Simulation summary

When a vacancy of O in cubic Y2O3 [Ia-3] (charge -1, spin 1/2, about C1 symmetry, nucleus: Y with 5 O at 2.28 to 2.30 Å, 4.0 Å from the atom with the most spin) is calculated with r2SCAN on HSE06 geometries (remark: hardly checked against measurements for such a metal; the orbital term is left out, and may be large; the isotropic part lacks core polarization), the isotropic HFCC of ⁸⁹Y is -52.1 MHz and the ⁸⁹Y uniaxial hyperfine constant (A∥ − a_iso)/2 is -2.75 MHz.